Calculated properties

Q: What does RPBE give for a Si dangling bond (backed by one Ge, one O and one Si) near the interface of HfO2/SiO2 on Si0.5Ge0.5(001) strained to Si (0.4 Å into the Si0.5Ge0.5 from interface 4, the lower (001) face of Si0.5Ge0.5 against SiO2, total charge 0, reaction: Si-H + HF → Si-F + H2) (remark: one path at one site in one model; not checked against measurements)?
A: The barrier for the forward reaction is 1.46 eV, the energy of the transition state relative to the final state is 2.36 eV and the reaction energy is -0.90 eV.

Task: estimate the r2SCAN result for monoclinic (P21/c) ZrO2 with La on 3.12% of cation sites and H on 1.56% of anion sites (stress-free, one quasi-random Zr31LaO63H cell) (remark: not checked against measurements).
Answer: min(apc, bpc, cpc) 5.171 Å, second-longest pseudocubic lattice parameter 5.238 Å and long-axis lattice parameter of the pseudocubic cell 5.340 Å

Task: estimate the PBEsol on HSE06 geometries result for a pair made of a P-for-Si substitution and a Si vacancy (P_{Si}–V_{Si}) in 3C-SiC (3C polytype, charge -1, spin 1, about Cs symmetry, nucleus: Si with 4 C at 1.82 to 1.91 Å, 1.82 Å from the atom with the most spin, mean of 2 alike) (remark: the isotropic part lacks core polarization).
Answer: ²⁹Si isotropic hyperfine coupling constant 9.96 MHz and ²⁹Si anisotropic hyperfine parameter b (with A∥ = a + 2b) 0.01 MHz

Task: estimate the RPBE//rev-vdW-DF2 result for HI adsorbed on Si-terminated tetragonal WSi2(112) precovered with 14.5 O per nm² (1.24 nm² cell) (remark: the same calculation in rev-vdW-DF2 missed its lab check on clean surfaces; the surface itself rearranges; the layer has a lower arrangement that the search missed; may include a further rebuilding of the surface).
Answer: chemisorption or physisorption energy (negative if bound) 0.14 eV

Task: estimate the DD-PBE0 on HSE06 geometries result for F on N's site next to Mn on Ga's site in wurtzite GaN (P63mc) (charge +1, spin 5/2, about Cs symmetry, nucleus: Ga with 4 N at 1.92 to 1.96 Å, 3.08 Å from the atom with the most spin, mean of 2 alike) (remark: the isotropic part lacks core polarization).
Answer: A_iso(⁶⁹Ga) 6.59 MHz and anisotropic part (A∥ − a_iso)/2 of the ⁶⁹Ga hyperfine interaction 0.68 MHz

Task: estimate the rev-vdW-DF2 result for the band of the Si-O stretch of OH bonded to Si (mixed with the motion of the slab's own bonds; bend of OH bonded to Si; 5 modes per cell) at the reacting site before the step Hf-O-H* + TiCl4 → Hf-O-TiCl3* + HCl (earlier: HfCl4 binds at O-H and loses Cl as HCl, then H2O replaces the grafted group's Cl with OH, releasing HCl (three times)) on α-cristobalite SiO2(101) with 4.9 single silanols per nm² (1.6 nm² cell) (remark: such values missed their lab check in r2SCAN+rVV10).
Answer: intensity-weighted band center in the harmonic approximation 916 cm^-1

Task: estimate the r2SCAN result for an O atom (bonded to 3 In and 1 Zn; 3.54 Å from the defect) at an O vacancy (charge 0; the missing O was bonded to 2 In, 1 Ga and 1 Zn; nearest metals Ga at 2.2 Å, Zn at 2.2 Å, In at 2.3 Å, In at 2.6 Å and In at 3.0 Å) in amorphous indium gallium zinc oxide with an atomic ratio of In:Ga:Zn = 2:1:1 (remark: such values missed their lab check; a learned potential made the glass; includes a lasting rearrangement of the glass).
Answer: ¹⁷O C_Q 1.92 MHz and EFG asymmetry parameter η 0.50

Q: What does ωB97X-D3(BJ) give for the SnCl2 + HBr → SnBrCl + HCl protolysis transition state in the gas phase (singlet path)?
A: The imag. freq. (abs. value) is 418 cm^-1 and the Hirshfeld fragment charge (first reactant) is -0.01 e.

Task: estimate the HSE06 result for Co on C's site in C (Fd-3m) (charge 0, spin 1/2, about C2v symmetry, nucleus: C with 3 C at 1.48 to 1.52 Å and 1 Co at 1.73 Å, 1.73 Å from the atom with the most spin, mean of 2 alike).
Answer: A_iso(¹³C) 22.8 MHz, axial component b of the carbon-13 hyperfine tensor (A∥ = a + 2b) 18.6 MHz, atomic spin population (Voronoi partitioning) 0.144 electrons, spin-up minus spin-down s occupation in the atom's PAW sphere 0.006 electrons and spin-up minus spin-down p occupation in the atom's PAW sphere 0.090 electrons

Q: What does PBEsol on r2SCAN geometries give for one additional Mg atom in an amorphous borosilicate network with four B atoms per 15 Si atoms (charge +2, Fermi level at mid-gap, mean over cells' lowest sites) (remark: not checked against measurements; the glass is a bond-switching model)?
A: The heat of solution relative to bulk Mg is 0.30 eV and the solution energy referenced to the isolated Mg atom is -1.42 eV.

Task: estimate the HSE06-D3(BJ) on r2SCAN+rVV10 geometries result for a bilayer of WSiGeN4 (N-Si-N-W-N-Ge-N from the bottom) on MoSi2N4 midway between AbBcBbA BcCaCcB and AbBcBbA CaAbAaC stacking (sites lettered from the bottom, anions in capitals, strained to a common lattice) (remark: not checked against measurements).
Answer: potential step (top vacuum minus bottom vacuum) -562.5 mV

Task: estimate the r2SCAN with semicore states result for an O atom (bonded to 2 Ga and 1 Zn at 1.83 to 1.91 Å) in amorphous gallium-zinc oxide (2:1 Ga:Zn) (defect-free, quenched sample 6) (remark: such values missed their lab check; a learned potential made the glass).
Answer: ¹⁷O C_Q 5.46 MHz

Q: What does HSE06 give for a pair made of a P-for-Si substitution and a Ti-for-Hf substitution (P_{Si}–Ti_{Hf}) in zircon-type HfSiO4 (in its lowest form at each charge) (remark: the supercell may bias an open shell's anisotropy; not checked against measurements)?
A: The P_min (q = 0), lowest principal value of the elastic dipole tensor Pij (P > 0 for expansion) is -6.9 eV, the intermediate eigenvalue of the elastic dipole tensor in charge state 0 (positive for lattice expansion) is -4.1 eV and the maximum eigenvalue of the elastic dipole tensor Pij for q = 0 (positive = expansive) is -4.0 eV.

Q: What does r2SCAN+rVV10 give for a surface O atom (bonded to Hf, and to Hf of the adsorbate; accepting an H bond from O; level with the adsorbate-free surface's top heavy atom) beside the adsorbed product of the step O-Hf(NEtMe)3* + O → O-Hf(NEtMe)2(NMeCHMe)* + OH (earlier: Hf(NEtMe)4 binds at O-H and loses NEtMe as HNEtMe) on hydroxylated monoclinic HfO2(-111), with 2.3 terminal OH and 2.3 bridging OH per nm² (coverage 0.76 per nm²) (remark: the product may have lower forms)?
A: The bonded O–Hf distance is 2.06 Å, the O–Hf bond length to the adsorbate is 1.91 Å and the H-to-acceptor distance in the hydrogen bond received from oxygen is 1.97 Å.

Task: estimate the PBEsol on HSE06 geometries result for a pair made of a Ga-for-Al substitution and a Si-for-Al substitution (Ga_{Al}–Si_{Al}) in sapphire (Al2O3) (charge 0, spin 1/2, about C3 symmetry, nucleus: Al with 6 O at 1.83 to 2.00 Å, 3.77 Å from the atom with the most spin, mean of 3 alike) (remark: this charge is never the stable one; the isotropic part lacks core polarization).
Answer: isotropic hyperfine parameter a for ²⁷Al 10.8 MHz and ²⁷Al anisotropic hyperfine constant b (A∥ = a + 2b) 0.32 MHz

Q: What does PBEsol give for the band of the antisymmetric N-H stretch of weakly hydrogen-bonded NH2 bonded to Hf and Si (the higher in wavenumber of 2 such; one mode per cell) at the reacting site after the step N-HfCl2(NH2)* + NH3 → N-HfCl(NH2)2* + HCl (earlier: HfCl4 binds at N-H and loses Cl as HCl, then NH3 replaces the grafted group's Cl with NH2, releasing HCl) on (0001) face of beta-Si3N4 carrying 6.0 NH2 sites and 6.0 NH sites per nm² (1.5 nm² cell) (remark: not checked against measurements; the product may have lower forms)?
A: The surface-normal component of the infrared intensity per cell is 10 km/mol.

Task: estimate the r2SCAN+rVV10 result for EtSH adsorbed on fluorinated rutile GeO2(110), with 5.6 terminal F and 5.6 bridging F per nm² (coverage 0.93 per nm², intact) (remark: not checked against measurements; the gap nearly closes, so it's sensitive to the cell and method; depends on the slab's thickness).
Answer: E_slab+ads − E_slab − E_ads,free -0.50 eV

Task: estimate the HSE06 result for Si-site Al near the boundary between SiO2 and polar-face 4H-SiC (1.3 Å into the amorphous SiO2 from interface 2, the C face, (000-1), of 4H-SiC against SiO2, at a site bonded to 1 C + 3 O) (remark: one site in one model; this method missed its lab check; includes rebonding).
Answer: fixed-geometry +1 → 0 level above the valence-band edge of 4H-SiC 3.33 eV, E_rel (q: +1 → 0, after the vertical transition) 3.21 eV and ΔQ (+1/0) 7.0 amu^½ Å

Q: What does rev-vdW-DF2 give for SiH2C(CH3)(NCH3)2 adsorbed on Ni/Si-terminated NiSi(010) (axes b < a < c)?
A: The net Bader charge of the adsorbate is -1.29 e, the adsorption-induced work function shift Δφ for a surface area of 1.16 nm² per adsorbate is -0.83 eV and the highest unscaled harmonic adsorbate frequency ω_max is 3030 cm^-1.

Task: estimate the r2SCAN+rVV10 on r2SCAN geometries result for one impact of a neutral 15 eV Ar atom on F/Si(100)-(2×1) (two F per dimer, one on each atom) (incident along the normal, aimed at a point 0.1 Å from the middle of the widest gap between the top atoms, on a line that passes 1.89 Å from Si 1.2 Å below the top and 0.15 Å from Si 2.5 Å below the top, slab at 0 K, at the moment of the greatest force on the projectile) (remark: not checked against measurements; one trajectory, not a mean).
Answer: potential energy U, with U = 0 for the slab at rest and the projectile infinitely far away 8.83 eV

Task: estimate the r2SCAN+rVV10//rev-vdW-DF2 result for dissociation of adsorbed HCOOH into adsorbed HCO and OH on Mo(321) with 2.4 cyclopentadienyl (Cp) per nm² already adsorbed (1.67 nm² cell) (remark: the same calculation in rev-vdW-DF2 missed its lab check on clean surfaces' barriers; the layer has a lower arrangement that the search missed; any barrier to entering the layer is left out).
Answer: transition-state energy relative to the gas-phase reactant -1.77 eV

Task: estimate the HSE06 result for V_O defect in the interface region of HfO2 on Ge(001) (3.5 Å into the amorphous HfO2 from interface 2, the lower (001) face of Ge against HfO2, at a site bonded to 3 Hf) (remark: one site in one model; the defect moves or rebonds away from this site).
Answer: net spin moment of the cell at charge 0 0.00 μB and shortest Hf-Hf distance across the vacancy in charge state 0 3.37 Å

Task: estimate the result of a mean-field microkinetic model on rev-vdW-DF2 (worse than guessing on published processes) for thermal ALD of rhodium on (211)-oriented rhodium by sequential exposure to (C5H5)Rh(cod) and O2 (doses: 10 Pa for 2 s then 100 Pa for 10 s, with 5 s purges, cod: 1,5-cyclooctadiene) (remark: this model missed its lab check; depends on steps whose barriers are unknown; every site acts as a step edge in the model; the precursor already loosens a ligand as it lands; the model has no sink for the precursor's carbon, so any that stays limits growth; crowding rests on a rough rule; saturation is unsure, as dense layers rebuild the surface; no growth of Rh, with solid RhO2 favoured; that may be false, as this functional puts deposition too far uphill).
Answer: net growth per cycle (GPC) of Rh at 100 °C 0.0097 atoms/nm²

Task: estimate the HSE06 on r2SCAN+rVV10 geometries result for monoclinic (P21/c) ZrO2 with La on 12.5% of the cation sites and Mo on 6.25% of the cation sites (stress-free, one quasi-random Zr26La4Mo2O64 cell) (remark: not checked against measurements; the monoclinic phase is strongly distorted).
Answer: calculated bandgap (counting any defect levels) 3.3 eV